DFT results

1. Mo(CO)5* → Mo(CO)4* + CO* on the Si-terminated (10-11) surface of hexagonal MoSi2: harmonic transition-state theory on RPBE//rev-vdW-DF2 (remark: the surface itself rearranges) log10 of the forward rate constant in s⁻¹ at 200 °C 10.9, log10 of the forward rate constant in s⁻¹ at 300 °C 11.3, log10 of the forward rate constant in s⁻¹ at 400 °C 11.6
2. scission of surface-bound CHCC into surface-bound CHC and a carbon adatom on Mo(111): harmonic transition-state theory on rev-vdW-DF2 (remark: this method missed its lab check on barriers) log10 of the forward rate constant in s⁻¹ at 200 °C 1.0, log10 of the forward rate constant in s⁻¹ at 300 °C 3.1, log10 of the forward rate constant in s⁻¹ at 400 °C 4.5, lg(k_rev/s⁻¹) at 300 °C, site-normalised, unit coverages 1.0
3. elementary step MoF5(ads) + Si(ads) → MoF4(ads) + SiF(ads) on the Si-terminated (110) surface of Mo3Si: harmonic transition-state theory on RPBE//rev-vdW-DF2 (remark: the path may rise further; only an estimate, as no saddle converged) 200 °C forward rate constant per site at unit coverages, log10(k/s⁻¹) 3.8, 300 °C forward rate constant per site at unit coverages, log10(k/s⁻¹) 5.4, 400 °C forward rate constant per site at unit coverages, log10(k/s⁻¹) 6.5
4. dissociation of Al(N(CH3)2)3Cl* into Al(N(CH3)2)3* and Cl* on Al-terminated γ-TiAl(110): harmonic transition-state theory on r²SCAN+rVV10//rev-vdW-DF2 (remark: the same calculation in rev-vdW-DF2 missed its lab check on barriers; the slab's lower magnetic state isn't used) log10 of the forward rate constant in s⁻¹ at 200 °C 3.3, log10 of the forward rate constant in s⁻¹ at 300 °C 5.1, log10 of the forward rate constant in s⁻¹ at 400 °C 6.4, lg(k_rev/s⁻¹) at 300 °C, site-normalised, unit coverages 4.7
5. the reaction SiF3I* → SiF2I* + F* on Si-terminated C49-TiSi2(021) (axes a < c < b): harmonic transition-state theory on rev-vdW-DF2 (remark: this method missed its lab check on barriers; the path may rise further; only an estimate, as no saddle converged) log10 of the forward rate constant in s⁻¹ at 200 °C 8.9, log10 of the forward rate constant in s⁻¹ at 300 °C 9.4, log10 of the forward rate constant in s⁻¹ at 400 °C 9.8, log10 of the reactive uptake coefficient per gas-surface collision at T = 300 °C -4.5
6. the reaction O2* → 2 O* on Ir(111) precovered with 1.9 acac per nm², 1.61 nm² cell, acac: acetylacetonate: harmonic transition-state theory on optB88-vdW//rev-vdW-DF2 (remark: the same calculation in rev-vdW-DF2 missed its lab check on clean surfaces' barriers; an adsorbed state may be short-lived; the barrier may be too high, as the path starts above the reactants' lowest state) log10 of the forward rate constant in s⁻¹ at 200 °C 10.2, log10 of the forward rate constant in s⁻¹ at 300 °C 10.7, log10 of the forward rate constant in s⁻¹ at 400 °C 11.1
7. AlF2I(ads) → AlF2(ads) + I(ads) on Al-terminated Al3Ti(110): harmonic transition-state theory on rev-vdW-DF2 (remark: this method missed its lab check on barriers) log10 of the forward rate constant in s⁻¹ at 200 °C 10.2, log10 of the forward rate constant in s⁻¹ at 300 °C 10.6, log10 of the forward rate constant in s⁻¹ at 400 °C 11.0, lg(k_rev/s⁻¹) at 300 °C, site-normalised, unit coverages 11.9, log10 of the reactive uptake coefficient per gas-surface collision at T = 300 °C 0.0
8. dissociation of adsorbed SiH2OC(CH3)(CHC(CH3)(O)) into acac* and SiH2* on Ru(10-15), acac: acetylacetonate: harmonic transition-state theory on rev-vdW-DF2 (remark: this method missed its lab check on barriers; only an estimate, as no saddle converged) log10 of the forward rate constant in s⁻¹ at 200 °C 9.7, log10 of the forward rate constant in s⁻¹ at 300 °C 10.4, log10 of the forward rate constant in s⁻¹ at 400 °C 10.8, lg(k_rev/s⁻¹) at 300 °C, site-normalised, unit coverages 8.7
9. Rh(111) surface reaction between an adsorbed hfac ligand and CH3CH2OH* that produces H(hfac)* and CH3CH2O*, Hhfac: hexafluoroacetylacetone (enol), hfac: hexafluoroacetylacetonate: harmonic transition-state theory on RPBE//rev-vdW-DF2 (remark: a lower minimum lies just before the saddle) 200 °C forward rate constant per site at unit coverages, log10(k/s⁻¹) 8.9, 300 °C forward rate constant per site at unit coverages, log10(k/s⁻¹) 9.3, 400 °C forward rate constant per site at unit coverages, log10(k/s⁻¹) 9.6
10. scission of surface-bound CH3C into surface-bound CH3 and a carbon adatom on Pt(111): harmonic transition-state theory on r²SCAN+rVV10//rev-vdW-DF2 (remark: the same calculation in rev-vdW-DF2 missed its lab check on barriers) log10 of the forward rate constant in s⁻¹ at 200 °C -4.6, log10 of the forward rate constant in s⁻¹ at 300 °C -1.5, log10 of the forward rate constant in s⁻¹ at 400 °C 0.7, lg(k_rev/s⁻¹) at 300 °C, site-normalised, unit coverages 3.8
11. AlH(CH3)2Br* → Al(CH3)2Br* + H* on Al/Sc-terminated Al3Sc(111): harmonic transition-state theory on RPBE//rev-vdW-DF2 (remark: only an estimate, as no saddle converged) log10 of the forward rate constant in s⁻¹ at 200 °C 11.7, log10 of the forward rate constant in s⁻¹ at 300 °C 11.7, log10 of the forward rate constant in s⁻¹ at 400 °C 11.8, lg(k_rev/s⁻¹) at 300 °C, site-normalised, unit coverages 9.6
12. reaction Ni(tmeda)Cl2* + SiCl3* → Ni(tmeda)Cl* + SiCl4* on Ni-terminated δ-Ni2Si(100) (axes b < a < c), tmeda: tetramethylethylenediamine: harmonic transition-state theory on optB88-vdW//rev-vdW-DF2 (remark: the same calculation in rev-vdW-DF2 missed its lab check on barriers; only an estimate, as no saddle converged; further bonds break past the saddle) 200 °C forward rate constant per site at unit coverages, log10(k/s⁻¹) 5.0, 300 °C forward rate constant per site at unit coverages, log10(k/s⁻¹) 6.4, 400 °C forward rate constant per site at unit coverages, log10(k/s⁻¹) 7.4, lg(k_rev/s⁻¹) at 300 °C, site-normalised, unit coverages 5.4